r²SCAN+rVV10 run on palladium silicide (0001)/cubic carbon(111) junction finished: smallest cross-interface atomic separation = 1.99 Å